Calculated properties

[DFT-HSE06] monoclinic Sr3CaMg2Se6 (C2, no. 5) (remark: doubtful: it includes the strain energy of another functional's geometry): energy of mixing from Ca2MgSe3 and Sr2MgSe3 in the Immm structure = 4.175 meV/atom